DFT results

## the reaction CH3CH* → CH2CH* + H* on Al-terminated θ-CuAl2(001)
harmonic transition-state theory on r2SCAN+rVV10//rev-vdW-DF2 results
remark: the same calculation in rev-vdW-DF2 missed its lab check on barriers
log10 of the forward rate constant in s⁻¹ (200 °C): -1.2
log10 of the forward rate constant in s⁻¹ (300 °C): 1.2
log10 of the forward rate constant in s⁻¹ (400 °C): 2.8
log10 of the backward rate constant in s⁻¹ (300 °C, per site at unit coverages): 3.6